Computed values

compound; symmetry; theory; remark; result
LaNiIrGe2; I-4m2; r2SCAN; -; "plasma frequency 4.03 eV; rms Fermi velocity 5.42 ×10⁵ m/s; resistivity times mean free path 17.4 ×10⁻¹⁶ Ω m²; lowest plasma frequency 3.38 eV; highest plasma frequency 5.08 eV; resistivity times mean free path along best axis 11.4 ×10⁻¹⁶ Ω m²"
Mo2Si4O7(PO4)4; P-1; r2SCAN+U; -; "gap slope with pressure -7.7 meV/GPa; calculated gap slope with log volume 0.20 eV; calculated least direct gap slope with log volume 0.20 eV; log moment slope with log volume 0.03; hydrostatic bulk modulus 26.0 GPa"
HfFeCoIn; F-43m; r2SCAN; -; "sizes of spin moments (with spin-orbit coupling, Fe) 2.26 μB; sizes of spin moments (with spin-orbit coupling, Co) 1.40 μB"
CaMn2ZrO6; R3; r2SCAN+U; -; formation energy -2.81 eV/atom
Li3Sm3ZrSe8; R-3m; r2SCAN+rVV10; 4f levels left out; calculated band gap 1.36 eV
Cs3SrHg2F9; P-3m1; r2SCAN; -; electron effective mass 0.55 m_e
PbYInBr6; P-31c; r2SCAN shifted to the HSE06 gap + SOC; -; "refractive index at 589 nm (across c) 2.20; refractive index at 589 nm (along c) 2.15"
Ti4Ru3Cu; Pmmm; r2SCAN; -; "reflectance (450 nm) 57 %; reflectance (550 nm) 54 %; reflectance (633 nm) 52 %; reflectance (650 nm) 52 %"
KRuRhAs2; I-4m2; r2SCAN; -; "plasma frequency 2.86 eV; rms Fermi velocity 5.03 ×10⁵ m/s; resistivity times mean free path 31.3 ×10⁻¹⁶ Ω m²; lowest plasma frequency 1.23 eV; highest plasma frequency 3.39 eV; resistivity times mean free path along best axis 22.8 ×10⁻¹⁶ Ω m²"
CsWBr6; C2/c; r2SCAN+U+rVV10; -; "electron density of states mass 5.4 m_e; effective density of conduction states at 300 K 3.2e+20 per cm³; distance to the next conduction band of its spin 0.03 eV; hole mass 4.6 m_e; hole density of states mass 5.2 m_e; effective density of valence states at 300 K 3e+20 per cm³"
Zr5Ti7O24; P2; r2SCAN; -; "mean Bader basin volume (Zr) 10.1 Å³; mean Bader basin volume (Ti) 7.0 Å³; mean Bader basin volume (O) 12.3 Å³"
Mg2AuZn; Fm-3m; r2SCAN; -; "unscreened plasma energy of free electrons 8.72 eV; lowest plasmon 11.42 eV; plasmonic quality −ε1/ε2 at 633 nm 2.6; sunlight absorbed by an opaque piece 14 %; daylight through a 10 nm film 22 %; mean interband ε2 from 800 to 2500 nm 34"